Compound & Theory & Remark & Energy of Ag in the substitutional position above its ground-state configuration there [eV] & Relative energy of the substitutional Ag–vacancy pair on Rh sites, referenced to the most stable Ag state there [eV] \\
\hline
intergranular diffusion of Ag in fcc Rh along the (321)[$\bar{1}$11] symmetric tilt CSL boundary (Σ7) & PBEsol & the same calculation in r2SCAN missed its lab check & 0.00 & 0.58 \\